Task: estimate the r2SCAN result for Ni$_3$Ta$_2$S$_8$ [Pbam].
Answer: incompressibility 37 GPa

Task: estimate the r2SCAN result for Cu$_3$Y$_5$ [P4/mmm].
Answer: incompressibility 59 GPa

Task: estimate the r2SCAN result for ilmenite-type CuVO3 [R-3].
Answer: incompressibility 168 GPa

Q: What does r2SCAN+rVV10 give for Sn$_2$ZnHgSb$_4$ [I$\bar{4}$]?
A: The incompressibility is 48 GPa.

Task: estimate the r2SCAN+rVV10 result for C$_{14}$H$_{12}$MnN$_2$O$_6$ [P2$_1$/c].
Answer: incompressibility 24 GPa

Task: estimate the r2SCAN result for Zn$_2$Au$_3$Ca$_2$ [C2/m].
Answer: incompressibility 70 GPa

Task: estimate the r2SCAN result for Zn$_2$Mg$_3$Y$_2$ [C2/m].
Answer: incompressibility 50 GPa

Task: estimate the r2SCAN result for CoZr$_6$Se$_2$ [P$\bar{6}$2m].
Answer: incompressibility 128 GPa

Task: estimate the r2SCAN result for Ga$_4$CuMn$_2$ [I4/mmm].
Answer: incompressibility 93 GPa

Task: estimate the r2SCAN result for La3Co4 [Immm].
Answer: incompressibility 59 GPa

Task: estimate the r2SCAN result for GaAu$_4$La$_2$Ge$_3$ [P$\bar{4}$m2].
Answer: incompressibility 102 GPa

Q: What does r2SCAN+rVV10 give for RbGeTaS$_5$ [P$\bar{1}$]?
A: The incompressibility is 24 GPa.

Q: What does r2SCAN give for Zn$_2$Er [Imma]?
A: The incompressibility is 78 GPa.

Task: estimate the r2SCAN+rVV10 result for CuCd2GaTe4 [I-42m].
Answer: incompressibility 49 GPa

Q: What does r2SCAN give for LaIrGeN [P4/nmm]?
A: The incompressibility is 157 GPa.

Task: estimate the r2SCAN+U result for Sr3Ni2O5 [Immm].
Answer: incompressibility 122 GPa

Task: estimate the r2SCAN result for La2AgZn4Ge3 [P-4m2].
Answer: incompressibility 83 GPa

Q: What does r2SCAN give for AlZnCu$_4$TiSc [P4/mmm]?
A: The incompressibility is 129 GPa.

Q: What does r2SCAN give for Zn$_2$AgMgY$_4$ [R$\bar{3}$m]?
A: The incompressibility is 60 GPa.

Q: What does r2SCAN give for LaRuPd2Al4 [R-3m]?
A: The incompressibility is 104 GPa.

Q: What does r2SCAN give for Al$_2$GaV$_2$ [C2/c]?
A: The incompressibility is 111 GPa.

Task: estimate the r2SCAN result for Fe2Co2Al7 [C2/m].
Answer: incompressibility 137 GPa

Q: What does r2SCAN give for SrAu3Si [I4mm]?
A: The incompressibility is 91 GPa.

Q: What does r2SCAN give for Al$_{10}$Ca$_7$ [R$\bar{3}$m]?
A: The incompressibility is 46 GPa.

Task: estimate the r2SCAN result for AlCuPtBa [R3m].
Answer: incompressibility 65 GPa

Task: estimate the r2SCAN result for Ti$_2$YSi$_2$ [I4/mmm].
Answer: incompressibility 112 GPa

Task: estimate the r2SCAN result for Hf2AlSn [P21/m].
Answer: incompressibility 114 GPa

Task: estimate the r2SCAN result for Ir$_2$SrGe$_2$ [I4/mmm].
Answer: incompressibility 105 GPa

Task: estimate the r2SCAN result for CuMg$_3$Y [Cmmm].
Answer: incompressibility 52 GPa

Task: estimate the r2SCAN+rVV10 result for 2H-TaSe2 [P63/mmc].
Answer: incompressibility 47 GPa
As measured, TaSe2 (phase not stated) has a bulk modulus of 44 GPa.

Q: What does r2SCAN give for AlGaRu$_4$Sc$_2$ [P4/mmm]?
A: The incompressibility is 181 GPa.

Task: estimate the r2SCAN result for Ti3VCo4 [P4/mmm].
Answer: incompressibility 172 GPa